When the band of the O-H stretch of hydrogen-bonded OH bonded to Si (the 3rd highest in wavenumber of 4 such; one mode per cell) at the reacting site before the step Si-O-H* + HfCl4 → Si-O-HfCl3* + HCl (earlier: SiCl4 binds at O-H and loses Cl as HCl, then H2O replaces the grafted group's Cl with OH, releasing HCl (three times)) on α-cristobalite SiO₂(101) surface with 4.9 single silanol groups per nm² (1.6 nm² per periodic cell) is calculated with r²SCAN+rVV10 (remark: such values missed their lab check in r2SCAN+rVV10; rough for a hydrogen-bonded group), the band position with Morse anharmonic correction is 3264 cm^-1.